Calculations on monoclinic Fe3Pt2Ni (space group C2/m, #12) with LDA+SOC yield a magnetic moment of 1.55 μB/atom.